DFT results

compound  symmetry  system  method  result
GeSn(10-10) surface  P63mc  7.4 Å layer with hydrogen surface passivation  DFT (LDA)  ionization potential 4.61 eV
Li2TaNbO6  R3  Mg substituting for Li (site 1 of 2), 1 in 8  DFT (PBE)  length of lattice vector a 5.201 angstrom; lattice parameter c 13.98 angstrom; avg. dopant–NN distance (6 neighbors) 2.130 angstrom; relative change in volume per atom 0.658 %